At the GGA-PBEsol level, interstitial fluorine at an asymmetric 70° grain boundary in hexagonal close-packed ruthenium, boundary planes (10 $\bar{6}$ $\bar{4}$ 1)/(8 $\bar{6}$ $\bar{2}$ $\bar{9}$) (site ranked 72 of 79 by stability with a machine-learned interatomic potential (1 = most stable), 0.99 solute atoms/nm²) (remark: not checked against measurements; it moved off that site as it relaxed) shows an impurity segregation energy from the most stable site in the ruthenium bulk (negative if the impurity is bound) of -1.75 eV.